Simulation summary

Calculations on MgSnI$_4$ in P2$_1$/m, No. 11 with DD-r2SCANH with spin-orbit coupling yield an E$_g$^dir − E$_g$ (DD-r2SCANH) of 0.12 eV.

Calculations on Mo$_4$SiSe$_8$ in F$\bar{4}$3m, No. 216 with DD-r2SCANH with spin-orbit coupling yield an E$_g$^dir − E$_g$ (DD-r2SCANH) of 0.34 eV.

With DD-r2SCANH with spin-orbit coupling, we obtain for MgSe$_2$ in Pnnm, No. 58 an E$_g$^dir − E$_g$ (DD-r2SCANH) of 0.13 eV.

With DD-r2SCANH with spin-orbit coupling, we obtain for Os$_2$GaAl$_3$ in C2, No. 5 an E$_g$^dir − E$_g$ (DD-r2SCANH) of 0.41 eV.